First-principles data

undercoordinated C atom with three Si neighbours near the interface of 4H-SiC/SiO2 on the polar faces of the 4H-SiC, 0.8 Å into the 4H-SiC from interface 2, the C face, (000-1), of 4H-SiC against SiO2, total charge 0, reaction: C-H → bare C + H on a nearby anion by HSE (remark: one path at one site in one model; this method missed its lab check) → ΔE‡ (forward) 2.71 eV, activation energy for the reverse reaction, E_a,r 0.13 eV, ΔE = E_final − E_initial 2.58 eV
InGaZnO4 (P2/m), (Li_Zn–V_O) defect complex, Ga and Zn ordered in rows, charge 0, spin 1/2, on the O site with 3 In and 1 Zn at a mean 2.12 Å, about Cs symmetry, nucleus: O with 1 Zn at 2.03 Å and 3 In at 2.13 to 2.19 Å, 3.94 Å from the atom with the most spin by DD-PBE0 on HSE06 geometries (remark: this charge is never the stable one) → ¹⁷O Fermi contact term -80.6 MHz, electron–nuclear dipolar coupling constant T for ¹⁷O (A∥ = A_iso + 2T) -11.3 MHz, ¹⁷O quadrupolar coupling constant C_Q 1.36 MHz, net spin within the atom's Voronoi cell 0.075 electrons
isolated silver adatom at an A step on Ag(111) by transition-state theory on r2SCAN+rVV10 (remark: this method missed its lab check on barriers) → hop frequency per pathway for crossing the descending step at 25 °C 21000 s⁻¹, hop frequency per pathway for crossing the descending step at 100 °C 790000 s⁻¹, hop frequency per pathway for crossing the descending step at 250 °C 4.9e+07 s⁻¹, hop frequency per pathway for crossing the descending step at 400 °C 4.8e+08 s⁻¹
Zr (P6_3/mmc), Ag_Zr center by r²SCAN → magnetic moment on the Ag atom 0.0 Bohr magnetons, defect relaxation volume -7.8 Å3, shortest silver-zirconium distance 3.15 Å